DFT results

With PET-OMat-S (machine-learned potential), we obtain for a neutral Ga vacancy in InGaPAs (space group I212121) (32-atom cell, from the pure elements) a formation energy of 3.38 eV.